First-principles data

| Compound | Space group | Case | Theory | Remark | 50% accumulation frequency of the lattice thermal conductivity [THz] | Phonon mean free path at 50% cumulative thermal conductivity [nm] |
|---|---|---|---|---|---|---|
| alpha-Al2O3 | R-3c | interstitial Fe, charge +3, 1 unpaired electron, no free-carrier scattering, 1e20 defects/cm³, 300 K, relaxation-time approximation | r2SCAN + T-matrix and Boltzmann transport | this method missed its lab check on dopants that give free carriers; the defect's scattering is probably a little low; leaves out scattering by the defect's spin or reorientation | 3.9 | 67 |
| bixbyite In2O3 | - | Zn atom occupying an In lattice site (Zn_In), C2-symmetric In site, neutral, 1 unpaired electron, 1e20 defects/cm³, 300 K, relaxation-time approximation | r2SCAN + T-matrix and Boltzmann transport | this method missed its lab check; leaves out scattering by the defect's spin or reorientation; the change in the bonds probably reaches beyond the atoms calculated; sensitive to a small gap between the defect's levels | 1.5 | 130 |
| wurtzite ZnO | P63mc | interstitial C, charge +1, 1 unpaired electron, no free-carrier scattering, 1e20 defects/cm³, 300 K, relaxation-time approximation | r2SCAN + T-matrix and Boltzmann transport | this method missed its lab check on dopants that give free carriers; the defect's scattering is probably a little low; leaves out scattering by the defect's spin or reorientation; rough, as an atom is too loosely held to be harmonic | 1.8 | 100 |
| c-BN | - | Cl atom occupying a N lattice site (Cl_N), neutral defects, 1 × 10²⁰ cm⁻³, 300 K, RTA | r2SCAN + T-matrix and Boltzmann transport | this method missed its lab check | 5.4 | 600 |
| GaN (gallium nitride) | - | Sb atom occupying a Ga lattice site (Sb_Ga), 1 × 10²⁰ cm⁻³ defects in the +1 charge state, 1 unpaired electron each, at 300 K in the relaxation time approximation, excluding scattering by free carriers | r2SCAN + T-matrix and Boltzmann transport | this method missed its lab check on dopants that give free carriers; the defect's scattering is probably a little low; leaves out scattering by the defect's spin or reorientation | 5.0 | 67 |
| zinc-blende AlP | #216 | Mg at an interstitial site (Mg_i), BTE-RTA, T = 300 K, q = +2, n_def = 1e20 cm⁻³, carrier-phonon scattering not included | r2SCAN + T-matrix and Boltzmann transport | this method missed its lab check on dopants that give free carriers; the defect's scattering is probably a little low | 2.4 | 400 |
| rutile SnO2 | P42/mnm | Cu on Sn's site, charge -1, 2 unpaired electrons, no free-carrier scattering, 1e20 defects/cm³, 300 K, relaxation-time approximation | PBEsol (partly with r2SCAN force constants) + T-matrix and Boltzmann transport | the same calculation in r2SCAN missed its lab check on dopants that give free carriers; the defect's scattering is probably a little low; leaves out scattering by the defect's spin or reorientation | 2.7 | 65 |
| zinc-blende InAs | F-43m | interstitial Mg, charge +2, no free-carrier scattering, 1e20 defects/cm³, 300 K, relaxation-time approximation | r2SCAN + T-matrix and Boltzmann transport | this method missed its lab check on dopants that give free carriers; the defect's scattering is probably a little low; the host's gap nearly or wholly closes in this functional | 0.96 | 450 |
| ZnInGaO4 (zinc indium gallium oxide) | #160 | Fe atom occupying an In lattice site (Fe_In), 300 K, relaxation time approx., ordered approximant, 1e20 defects/cc, each with charge +1 and 4 unpaired e⁻, excl. free-carrier scattering | PBEsol (partly with r2SCAN force constants) + T-matrix and Boltzmann transport | the same calculation in r2SCAN missed its lab check on dopants that give free carriers; the defect's scattering is probably a little low; leaves out scattering by the defect's spin or reorientation; the change in the bonds probably reaches beyond the atoms calculated; the real, disordered material conducts heat much less well | 1.3 | 200 |
| GaP (gallium phosphide) | - | B at an interstitial site (B_i), BTE-RTA, T = 300 K, q = +1, n_def = 1e20 cm⁻³, carrier-phonon scattering not included | PBEsol (partly with r2SCAN force constants) + T-matrix and Boltzmann transport | the same calculation in r2SCAN missed its lab check on dopants that give free carriers; the defect's scattering is probably a little low; from a small supercell, whose images affect the defect strongly | 1.8 | 93 |
| AlN (aluminum nitride) | - | Co atom occupying an Al lattice site (Co_Al), charge state +1, 5 unpaired electrons, free-carrier scattering neglected, defect concentration 1 × 10²⁰ cm⁻³, T = 300 K, RTA | PBEsol (partly with r2SCAN force constants) + T-matrix and Boltzmann transport | the same calculation in r2SCAN missed its lab check on dopants that give free carriers; the defect's scattering is probably a little low; leaves out scattering by the defect's spin or reorientation | 3.4 | 470 |
| α-Ga2O3 | - | B atom occupying a Ga lattice site (B_Ga), charge state +4, off-center B, free-carrier scattering neglected, defect concentration 1×10²⁰ cm⁻³, 300 K, RTA | r2SCAN + T-matrix and Boltzmann transport | this method missed its lab check on dopants that give free carriers; the defect's scattering is probably a little low; rough, as an atom is too loosely held to be harmonic | 3.0 | 19 |
| MgO (magnesium oxide) | - | Al at an interstitial site (Al_i), BTE-RTA, T = 300 K, q = +1, n_def = 1e20 cm⁻³, carrier-phonon scattering not included | PBEsol (partly with r2SCAN force constants) + T-matrix and Boltzmann transport | the same calculation in r2SCAN missed its lab check on dopants that give free carriers; the defect's scattering is probably a little low | 5.3 | 18 |
| 4H-CSi | #186 | Al atom occupying a C lattice site (Al_C), 4H polytype, C(h) site, +4 charge state, 1 unpaired electron, off-site Al akin to an interstitial adjacent to a vacancy, 1×10^20 cm⁻³ defects, no phonon–carrier scattering, T=300 K, RTA solution of the BTE | PBEsol (partly with r2SCAN force constants) + T-matrix and Boltzmann transport | the same calculation in r2SCAN missed its lab check on dopants that give free carriers; the defect's scattering is probably a little low; leaves out scattering by the defect's spin or reorientation; rough, as its electronic state depends on the k-points; sensitive to a small gap between the defect's levels | 2.0 | 1300 |
| ZnTe (zinc telluride) | - | Mg atom occupying a Zn lattice site (Mg_Zn), neutral defects, 1 × 10²⁰ cm⁻³, 300 K, RTA | r2SCAN + T-matrix and Boltzmann transport | this method missed its lab check; the change in the bonds probably reaches beyond the atoms calculated | 0.98 | 380 |
| Si | - | Pd at an interstitial site (Pd_i), neutral defects, 1 × 10²⁰ cm⁻³, 300 K, RTA | r2SCAN + T-matrix and Boltzmann transport | this method missed its lab check; rough, as an atom is too loosely held to be harmonic | 3.5 | 110 |